Computed values

DFT (r2SCAN) run on cubic MgHf3N4 (Pm-3m) finished: average DOS within approximately ±0.2 eV of the Fermi level = 0.147 states/eV per atom, isotropic shear modulus μ (Hill approximation) = 187.8 GPa, E_Hill = 453.9 GPa, elastic stiffness c11 = 535.2 GPa, elastic stiffness c12 = 121.6 GPa, elastic stiffness c44 = 176.1 GPa